1. tetragonal P$_2$Pd$_2$Y (P4/nmm): PET-OMat-S (machine-learned potential) lowest optical phonon at the zone centre (negative if imaginary) 56.45 cm⁻¹
2. tetragonal AgFPbTe (P4/nmm): DFT (PBEsol) lowest optical phonon at the zone centre (negative if imaginary) 38.67 cm⁻¹, mean electronic relative permittivity 12.83, long-wavelength refractive index (mean over directions) 3.582
3. orthorhombic AlBaCuS$_3$ (Cmcm): PET-MAD-S 1.6 (machine-learned potential) lowest optical phonon at the zone centre (negative if imaginary) 56.82 cm⁻¹
4. rhombohedral CaNi$_4$Sb$_2$ (R$\bar{3}$m): MACE-MPA-0 (machine-learned potential) lowest optical phonon at the zone centre (negative if imaginary) 16.18 cm⁻¹
5. monoclinic Cd$_2$S$_3$Sn$_4$Te$_3$ (P2/m): SevenNet-l3i5 (machine-learned potential) lowest optical phonon at the zone centre (negative if imaginary) -109.6 cm⁻¹
6. trigonal Al$_4$AsNP$_2$ (P3m1): PET-MAD-S 1.6 (machine-learned potential) lowest optical phonon at the zone centre (negative if imaginary) 77.76 cm⁻¹
7. monoclinic Cl$_2$PbSSr (P2/m): rVV10 lowest optical phonon at the zone centre (negative if imaginary) 42.49 cm⁻¹
8. tetragonal AsSU (P4/nmm): PET-OMat-S (machine-learned potential) lowest optical phonon at the zone centre (negative if imaginary) 72.19 cm⁻¹